Crystal, Symmetry, System, Method, Remark, Theoretical band-gap energy [eV]
trigonal Co₂NiPt, No. 156, -, HSE12s, -, 0.0
cubic AgCaGaMg(110) slab, No. 216, 12.2 Å film, hybrid DFT (HSE06), -, 0.0
monoclinic ordered In₀.₈₇₅Ga₀.₁₂₅Se, No. 8, "two-dimensional crystal, 1 layer", rVV10, -, 1.3
La4Sn2O, I4/mmm, "(100) surface, 12.1 Å film", hybrid DFT (HSE06), -, 0.0
monoclinic AsBi₃Se₃(010) slab, No. 11, 6.3 Å film, HSE12s, -, 0.2
trigonal Ga₂Mn₂Se₅, No. 164, "two-dimensional crystal, 1 layer", PBEsol+DMFT, not the ground state, 0.7
tetragonal Pd₄Ta₃V, No. 107, -, rMS-RPBEl, -, 0.0
orthorhombic ordered Cd₀.₅Hg₀.₅Te, No. 31, -, PBE0, -, 1.4
CoPSe, Pbca, "(001) surface, 5.5 Å film", hybrid DFT (HSE06), -, 0.7
rhombohedral Al₃As₅BIn(11-20) slab, No. 160, 5.9 Å film, hybrid DFT (HSE06), -, 0.6
triclinic BaSn₂Sr₃Te₆, No. 1, -, hybrid DFT (HSE06), -, 2.0
Y4HfZr2O12, P-1, -, DFT (PBEsol), -, 4.3